clean (111) surface of copper, reaction Ru(EtCp)2 → C14H17Ru* + H* (by C-H scission; Ru(EtCp)2 = bis(ethylcyclopentadienyl)ruthenium) at a full inhibitor layer of 1-hexyne (bound by BuCCH → C6H9* + ½ H2; 6.1 per nm²), less one molecule per cell,, in-plane cell area 1.48 nm², pressure of the gas 10 Pa / transition-state theory on r2SCAN+rVV10 (remark: not checked against measurements; assumes that the H is carried off; the inhibitors move aside, over an unknown barrier; with estimated vibrations) / log10 of the site-normalised net rate (s⁻¹) at 150 °C, parallel reactions not considered: -18.5 / log10 of the site-normalised net rate (s⁻¹) at 250 °C, parallel reactions not considered: -15.1 / log10 of the site-normalised net rate (s⁻¹) at 350 °C, parallel reactions not considered: -12.7
clean (0001) surface of ruthenium, reaction [C2H5S]* + Hf(NMe2)4 → NMe2* + [C2H5S]Hf(NMe2)3 (Hf(NMe2)4 = tetrakis(dimethylamido)hafnium) at a full inhibitor layer of diethyl sulfide (bound by Et2S → C2H5S* + C2H5*; 2.5 per nm²), less one molecule per cell,, in-plane cell area 1.57 nm², pressure of the gas 10 Pa / transition-state theory on r2SCAN+rVV10 (remark: not checked against measurements; no saddle was found; the products lie above the transition state; with estimated vibrations) / log10 of the site-normalised net rate (s⁻¹) at 150 °C, parallel reactions not considered: -12.4 / log10 of the site-normalised net rate (s⁻¹) at 250 °C, parallel reactions not considered: -9.5 / log10 of the site-normalised net rate (s⁻¹) at 350 °C, parallel reactions not considered: -7.5
clean (110) surface of tungsten, reaction [C4H3N]H* + Hf(NMe2)4 → [C4H3N]Hf(NMe2)3* + HNMe2 (Hf(NMe2)4 = tetrakis(dimethylamido)hafnium) at a full inhibitor layer of pyrrole (bound by pyrrole → C4H4N* + ½ H2; 4.7 per nm²), in-plane cell area 1.48 nm², pressure of the gas 10 Pa / transition-state theory on r2SCAN+rVV10 (remark: not checked against measurements; an unconfirmed saddle; with estimated vibrations) / log10 of the site-normalised net rate (s⁻¹) at 150 °C, parallel reactions not considered: -6.9 / log10 of the site-normalised net rate (s⁻¹) at 250 °C, parallel reactions not considered: -6.9 / log10 of the site-normalised net rate (s⁻¹) at 350 °C, parallel reactions not considered: -6.8
amorphous SiO2 with 4.1 OH per nm², reaction O-H* + RuCp2 → O-Ru(C5H5)* + CpH (RuCp2 = bis(cyclopentadienyl)ruthenium) at a full inhibitor layer of (dimethylamino)trimethylsilane (bound by SiMe3(NMe2) + H* → SiC3H9* + C2H7N; 2.8 per nm²), 1.45 nm² cell, gas at 10 Pa / transition-state theory on optB88-vdW//r2SCAN+rVV10 (remark: not checked against measurements; one patch of a glass that a learned potential made; the slab has a lower form; with estimated vibrations) / log10 of the site-normalised net rate (s⁻¹) at 150 °C, parallel reactions not considered: -37.7 / log10 of the site-normalised net rate (s⁻¹) at 250 °C, parallel reactions not considered: -30.7 / log10 of the site-normalised net rate (s⁻¹) at 350 °C, parallel reactions not considered: -25.9